Simulation summary

RS-DDH run on Al2Se3S2 (Cm) finished: theoretical band gap = 2.75 eV
HSE06 run on SiMnSe4 (C2/m), +1% (100) biaxial strain finished: theoretical band gap = 0.00 eV
PBEsol run on ordered AgCl0.5I0.25Br0.25 (Fmm2) finished: theoretical band gap = 1.01 eV
HSE06+D3(BJ) run on C16H4F10N4 (P-1), at 2 GPa finished: theoretical band gap = 3.17 eV
rev-vdW-DF2 run on C52H46O4 (P-1), external pressure of 2 GPa finished: theoretical band gap = 1.71 eV
HSE12 run on Ga4Ni2HfLu (Amm2) finished: theoretical band gap = 0.00 eV
r2SCAN run on In2Zr5N3 (R-3m) finished: theoretical band gap = 0.00 eV
MS1 run on ordered W0.375Mo0.625 (Imm2) finished: theoretical band gap = 0.00 eV